We ran HSE06-D3(BJ)//r2SCAN+rVV10 with a CCSD(T) cluster correction on the reaction H(g) + CH3* → CH4(g) (abstraction by a radical) at a surface Si atom on otherwise H-terminated 4H-SiC(0001) (H bonded to a neighbouring Si, A = 0.98 nm² per cell) (remark: not checked against measurements) and found that its reactant adsorption energy (negative if bound) is -0.02 eV, its energy of reaction between isolated reactants and isolated products is -0.72 eV, its ΔE_rxn from the separated reactants to the adsorbed products, prior to desorption is -0.84 eV and its energy needed to release the adsorbed product into the gas phase is 0.12 eV.
We ran B2GP-PLYP-D3(BJ)//ωB97X-D3(BJ) on the gas-phase dissociative ionization e⁻ + SiHEt3 → SiEt3 + H⁺ + 2 e⁻ (remark: not checked against measurements) and found that its thermochemical threshold at 0 K is 17.48 eV.
We ran r2SCAN+rVV10//rev-vdW-DF2 on the reaction CH3C(CH2)C(CH2)(CH3)O* → dmbd* + O* on Ru(10-11) (dmbd: 2,3-dimethylbutadiene) (remark: the same calculation in rev-vdW-DF2 missed its lab check) and found that its Ea from the adsorbed reactant is 0.43 eV.
When Ge substituting for Ga at the (110) antiphase boundary in cubic gallium monoarsenide in F-43m (after a lateral shift from the ideal structure, charge state +1) is calculated with PBEsol on rescaled r2SCAN geometries (VASP) (remark: not checked against measurements), the segregation energy at the site closest to the fault plane (negative = bound) is -0.318 eV.
We ran rev-vdW-DF2 on an ordered monolayer of the phosphonic acid C18H39O3P (R-PO(OH)2 → RPO3* + H2, R = octadecyl) on clean tungsten (110) surface (molecules packed at 4.04 per nm², 2 to a cell) (remark: this kind of calculation missed its lab check; such changes were mostly too negative) and found that its overlayer-induced change in work function ΔW is -1.73 eV.
When the Rh/TaN/Rh trilayer of fcc Rh(111) and Ta-terminated rock-salt TaN(111), 11 atomic planes thick (stack listed bottom to top, 4:3:4 surface unit cells, maximum strain 0.1%, twist between close-packed rows of successive crystals 30° then 30°, leads twinned) is calculated with PBEsol (remark: the same calculation in r2SCAN missed its lab check; an idealized interface; a lower structure may exist), the work of adhesion per unit area of the upper Rh to the TaN is 6.17 J m-2.
We ran r2SCAN+rVV10 on one N2 molecule in glassy ZrO2 (most favorable site in one cell, center to nearest glass atom 0.74 Å before insertion, shortest contact after insertion 2.43 Å for N–Zr) (remark: not checked against measurements; a learned potential made the glass; bonds of the glass change; for the intact gas, which may also react with the glass) and found that its binding energy of the dissolved species in the host (free gas as zero, negative if bound) is 1.59 eV and its solution-energy zero-point correction ΔE_ZPE is 0.08 eV.
We ran transition-state theory on rev-vdW-DF2//r2SCAN+rVV10 on the reaction Mo(PhEt)2 → Mo(PhEt)* + PhEt* (Mo(PhEt)2 = bis(ethylbenzene)molybdenum) on clean TiN(100) (A = 1.16 nm², P = 10 Pa) (remark: this method missed its lab check on sticking probabilities; from a constrained structure, not a true saddle; with estimated vibrations) and found that its log10(k/s⁻¹) from the adsorbed state at 250 °C is 1.5.
We ran transition-state theory on r2SCAN+rVV10 on the reaction Ru(tmm)(CO)3 → Ru(tmm)(CO)2* + CO (Ru(tmm)(CO)3 = tricarbonyl(trimethylenemethane)ruthenium) at a full inhibitor layer of (dimethylamino)dimethyl(octyl)silane (bound by SiMe2(nOct)(NMe2) + H* → SiC10H23* + C2H7N; 0.7 per nm²) on methylated amorphous SiO2 with 2.8 Si-CH3/nm² and 1.4 OH/nm² (model of SiOCH) (A = 1.45 nm², P = 10 Pa) (remark: not checked against measurements; one patch of a glass that a learned potential made; the slab may have a lower form; with estimated vibrations) and found that its 250 °C desorption rate constant of the gaseous product, as log10(k/s⁻¹) is 12.1 and its log10 of the fraction of impinging molecules that react at 250 °C is -19.2.
When V_Si in beta-trisilicon tetranitride (charge 0, spin 1, about Cs symmetry, nucleus: N with 3 Si at 1.73 to 1.74 Å, 2.73 Å from the atom with the most spin, mean of 2 alike) is calculated with HSE06, the ¹⁴N isotropic hyperfine coupling constant is 1.72 MHz, the axial part b of the ¹⁴N hyperfine interaction (A∥ = a_iso + 2b) is 1.07 MHz, the quadrupolar coupling constant CQ for nitrogen-14 is -2.09 MHz, the EFG asymmetry parameter η is 0.22, the Voronoi spin population of the atom is 0.036 electrons and the Ns↑ − Ns↓ in the atom's PAW sphere is 0.002 electrons.
We ran HSE06 on the F-for-O substitution in amorphous In-Zn oxide with 1 In to every 5 Zn (4-fold O site, pre-defect Zn–O distances 1.96/1.99/2.01/2.09 Å) (remark: a learned potential made the glass; not checked against measurements; one site in one model; includes a lasting rearrangement of the glass) and found that its Ec − ε(-1/+1) is -0.99 eV.
When Mo_Hf in monoclinic hafnium(IV) oxide in P2_1/c (charge -1, spin 3/2, about C1 symmetry, nucleus: O with 3 Hf at 2.08 to 2.13 Å, 2.69 Å from the atom with the most spin) is calculated with PBEsol on HSE06 geometries, the a_iso(¹⁷O) is -11.7 MHz, the ¹⁷O dipolar hyperfine coupling T (A∥ = a_iso + 2T) is -1.85 MHz, the e²qQ/h for ¹⁷O is 1.42 MHz and the Voronoi spin population of the atom is 0.057 electrons.
We ran rev-vdW-DF2 on SiI3CH3 adsorbed on Si-terminated C54-TiSi2(111) (remark: this method missed its lab check on binding energies) and found that its harmonic free energy of adsorption at 10 Pa and 200 °C is 0.67 eV, its harmonic free energy of adsorption at 10 Pa and 300 °C is 0.93 eV and its harmonic free energy of adsorption at 10 Pa and 400 °C is 1.20 eV.
When 6.25 cat.% Y-doped tetragonal ZrO2 (P42/nmc) with 1.56% compensating plus 1.56% uncompensated vacancies on the O sites (zero stress, one Zr30Y2O62 special quasirandom structure (SQS)) is calculated with LDA (remark: the same calculation in r2SCAN+rVV10 missed its lab check), the mean static dielectric constant at fixed strain is 35.2, the lowest principal static κ at fixed strain is 24.1, the intermediate principal static dielectric constant at constant strain is 38.5 and the largest principal static εr at constant strain is 43.2.
We ran r2SCAN on r2SCAN+rVV10 geometries on the reaction B-N + H2 → B-H + H-N of one molecule with one B-N bond in amorphous SiBCN with 8% H (modelled as Si28B24N54C8H10) (at one 1.49 Å bond picked as typical, with the attacked B bonded to 2 N and 1 C, and the leaving N to 1 B and 2 Si at angles of 104° and 129° to the bond) (remark: not checked against measurements; the glass is a bond-switching model; this glass's gap and easiest reactions may be those of defects) and found that its energy of the molecular precursor state relative to the gas-phase molecule plus the empty glass is -0.06 eV.
We ran r2SCAN on a freestanding 1.82 nm (110) film of tetragonal tungsten silicide in I4/mmm (8 ML thick) (remark: not checked against measurements) and found that its energy per atom relative to the bulk crystal at 0 K is 0.225 eV per atom and its excess energy per unit nominal surface area at 0 K is 2.44 J m-2.
We ran ωB97X-D3(BJ) on gaseous SeO2(OH)2⁻ (doublet, anion of: dihydroxodioxoselenium) and found that its Se Hirshfeld charge is 0.49 e, its charge from Hirshfeld population analysis on each terminal O bound to the central Se is -0.48 e, its Hirshfeld charge per hydroxo ligand is -0.27 e, its Hirshfeld atomic spin population of selenium is 0.32, its Hirshfeld ρs per terminal O at the central Se is 0.09 and its Hirshfeld spin density on each hydroxide ligand is 0.25.
We ran r2SCAN-D4//ωB97X-D3(BJ) on the gas-phase dissociative electron attachment e⁻ + AlCl2(OMe) → AlCl2⁻ + OCH3 (remark: not checked against measurements) and found that its thermochemical threshold at 0 K is 2.44 eV.
We ran r2SCAN + Landauer transport on the hcp Ru(0001) / Al3-terminated C15 Al2Ca(111) junction (from bottom to top, 4:1 cell coincidence, strain no more than 2.2%, close-packed rows aligned) (remark: this method missed its lab check on sharp joins of pure metals; an idealized interface) and found that its ASR (area-specific resistance) is 1.99 fΩ m², its R̄ (incident from bottom Ru) is 80.7 %, its mean backscattering probability for electrons from the upper Al2Ca is 47.3 % and its Landauer G/A is 0.3210 ×10¹⁵ S/m².
When an O atom (bonded to 2 In and 2 Ga; to 1 In and 2 Ga without the defect; 3.10 Å from the defect) at an O vacancy holding one H (charge +1; as H on metal; the missing O was bonded to 1 In and 2 Ga; nearest metals Ga at 1.9 Å, In at 2.0 Å, Ga at 2.9 Å, In at 3.1 Å and Zn at 3.3 Å) in amorphous In-Ga-Zn oxide (In:Ga:Zn = 1:2:1) is calculated with r2SCAN (remark: such values missed their lab check; a learned potential made the glass; includes a lasting rearrangement of the glass), the ¹⁷O quadrupole coupling constant (C_Q) is 2.98 MHz and the EFG asymmetry parameter η is 0.42.
We ran ωB97M-V without VV10//ωB97X-D3(BJ) on gaseous Ir(MeCp)(chd) (name: (1,3-cyclohexadiene)(methylcyclopentadienyl)iridium) (remark: not checked against measurements) and found that its orientationally averaged static electronic polarizability is 24.3 Å³.
When the elementary step SiCl3CH2CHCH2* + * → SiCl2CH2CHCH2* + Cl* on CoSi2(111) with Si termination is calculated with rev-vdW-DF2, the silicon-chlorine distance in the activated complex (bond being broken) is 2.34 Å, the magnitude of the imaginary frequency at the transition state in the rigid-slab approximation is 121 cm-1, the q_Bader(ads) at the TS is -1.41 e and the ZPE(TS) − ZPE(reactant state) is -0.02 eV.
When oxygen vacancy in amorphous InGaZnO4 (cooling rate 3 K/ps) (168-atom model no. 4) is calculated with HISS + transition-state theory with r2SCAN prefactors (remark: a learned potential made the glass; not checked against measurements), the activation energy Ea for diffusion of the defect with charge +2 between 100 and 400 °C is 2.13 eV and the log10 D0 (cm²/s), q = +2, 100–400 °C is -0.5.
When the Ti_Ga-C_O associate in beta-gallium sesquioxide (lowest formation energy configuration for each q) is calculated with HSE06 (remark: not checked against measurements), the minimum eigenvalue of the elastic dipole tensor P(q = +1), electron chemical potential at the VBM (positive for a defect that expands the host) is -4.2 eV, the intermediate principal value of the elastic dipole tensor (positive = expansive) for charge state +1, Fermi level at the VBM is 8.8 eV and the highest elastic dipole principal value for the defect with charge +1, Fermi level at the top of the valence band (expansion positive) is 11.3 eV.
When heavily bromine-doped β-Ga2O3 (C2/m) with dopants occupying 5.56% of the oxygen sites (3.2×10²¹ atoms/cm³) (periodic array of neutral dopants, site beside 3 Ga (1 of them tetrahedral), at the undoped r2SCAN lattice, no spin-orbit coupling) is calculated with HSE06 on r2SCAN geometries (remark: not checked against measurements), the calculated undoped host band gap is 4.151 eV.
We ran r2SCAN ΔSCF on r2SCAN+rVV10 geometries on a P atom (bonded to 3 Cl, and to Ru of the surface) of intact adsorbed PCl3 on clean RuAl(110) (surface coverage 1.00 nm⁻²) (remark: not checked against measurements; at best metastable, as a reacted form is lower) and found that its phosphorus 2p3/2 core-electron binding energy shift (ΔCEBE) from P bonded to 3 Cl in gaseous PCl3, after addition of the work function of the surface without adsorbate is -3.56 eV, its initial-state P 2p3/2 binding energy shift (vs. P bound to 3 Cl in gaseous PCl3, work function of the adsorbate-free surface added) is 0.05 eV and its final-state (FS) term of the P 2p3/2 CLS (ref. P bound to 3 Cl in PCl3 gas, adsorbate-free surface WF added) is -3.61 eV.
We ran B3LYP-D4/C-PCM on the second transition state in the aqueous cleavage of the Ge-Si bond of Ge(SiH3)(OH)2-SiH3 (a cluster model of SiGe) by OH⁻ with N(CH3)4⁺ (3 further explicit waters, etchant at 1 mol/L, its parts already together, associative path; at this point: Ge-Si breaks) and found that its distance between the central Ge and the leaving Si is 3.368 Å and its magnitude of the imaginary vibrational frequency is 39 cm-1.
We ran r2SCAN on cubic elemental rhodium in Fm-3m ([100] tensile deformation with full transverse and shear relaxation) (remark: not checked against measurements; run without spin, though a magnetic state lies lower at the highest stress; approximate; only a few wavevectors were tested) and found that its true stress at the onset of the first instability (soft phonon mode) is 27.9 GPa and its critical engineering tensile strain εc for the first lattice instability is 10.8 %.
We ran RPBE//rev-vdW-DF2 on the reaction CHNH2* → NH2* + CH* on Co(0001) (remark: not checked against measurements) and found that its reaction energy relative to isolated adsorbed species, without coadsorbate interactions is -0.48 eV.
We ran PBEsol + defect scattering theory on O_i in orthorhombic Rh2Si in Pnma (remark: not checked against measurements) and found that its isotropic average of the dilute-limit defect resistivity per at.% is 47.3 μΩ cm per at.%.
When polar orthorhombic (Pca21) Hf0.5Zr0.5O2 with In on 12.5% of the cation sites and Nb on 12.5% of the cation sites (stress-free, one quasi-random Hf12Zr12In4Nb4O64 cell, uniform polarization reversal through the tetragonal structure) is calculated with LDA (remark: the same calculation in r2SCAN+rVV10 missed its lab check; real films switch at far lower fields), the intrinsic coercive field from the maximum slope of the switching path, forward is 10.9 MV/cm and the intrinsic coercive field for backward switching, from the steepest slope of the energy path is 13.0 MV/cm.
We ran rev-vdW-DF2 on an adlayer of atomic H on Mo/N-terminated β-Mo2N(001) (1.08 nm² cell) (remark: not checked against measurements; at best metastable in rev-vdW-DF2) and found that its average formation energy per adsorbate at a coverage of 16.7 nm⁻², relative to gas-phase H2 is -0.18 eV, its average formation energy per adsorbate at a coverage of 20.4 nm⁻², relative to gas-phase H2 is -0.11 eV, its average formation energy per adsorbate at a coverage of 22.2 nm⁻², relative to gas-phase H2 is -0.07 eV and its average formation energy per adsorbate at a coverage of 23.1 nm⁻², relative to gas-phase H2 is -0.03 eV.